We ran r2SCAN on a neutral vacancy on the Cu sublattice in copper vanadium sulfide CuVS$_{3}$ (space group Pnma) (μ_Cu at the Cu-rich limit) and found that its energy of formation is 1.58 eV. When the strontium aluminum carbide SrAl$_{2}$C$_{2}$ (space group P6$_{3}$/mmc) is calculated with r2SCAN, the calculated E$_{gap}$ is 1.15 eV. We ran PBEsol on KSiTe$_{2}$ (space group P-42$_{1}$c) and found that its heat of formation is -0.46 eV per atom. When intermetallic LiYMg$_{6}$ (space group P-43m) is calculated with r2SCAN (remark: the magnetic order is undecided), the maximum local magnetic moment is 0.23 μB, the μ$_{0M}$ is 0.04 T, the Fermi-level spin polarization magnitude is 5 % and the ferromagnetic stabilization energy relative to the lowest competing magnetic order is -1 meV per magnetic atom. We ran r2SCAN on PdZn2 (space group Fddd) and found that its heat of formation is -0.44 eV per atom. We ran r2SCAN on the indium niobium oxide InNb$_{2}$O$_{5}$ (space group Pnma) (remark: the magnetic order is undecided) and found that its maximum local magnetic moment is 0.15 μB, its μ$_{0M}$ is 0.05 T, its Fermi-level spin polarization magnitude is 24 % and its ferromagnetic stabilization energy relative to the lowest competing magnetic order is 0.0 meV per magnetic atom. When AsPSi$_{7}$Zn (space group R3m) is calculated with r2SCAN+rVV10, the G is 46 GPa and the elastic modulus (E) is 116 GPa. We ran r2SCAN on the hafnium iron tin antimonide Hf$_{4}$Fe$_{4}$Sn$_{3}$Sb (space group P-43m) and found that its heat of formation is -0.20 eV per atom. We ran r2SCAN on the (101) face of magnesium palladium selenide MgPdSe$_{2}$ (space group P4$_{2}$/mmc) and found that its ionization energy is 5.46 eV. When the (101) face of strontium calcium cadmium oxide SrCa$_{5}$Cd$_{2}$O$_{8}$ (space group Cmmm) is calculated with r2SCAN, the γ$_{surf}$ is 0.73 J/m^2. When C$_{32}$Co$_{8}$CuLi$_{7}$O$_{32}$ (space group P-43m) is calculated with r2SCAN, the crystal density is 1.78 g/cm^3, the energy relative to competing phases is 357 meV atom⁻¹ and the cohesive energy (E$_{coh}$) is 5.64 eV per atom. We ran HSE06 on the lead zinc telluride PbZn$_{31}$Te$_{32}$ (space group P-43m) and found that its calculated E$_{gap}$ is 1.58 eV.